According to HSE06 hybrid DFT, Ba2AuO3Br (Cmcm, No. 63) has a calculated smallest direct gap of 2.04 eV.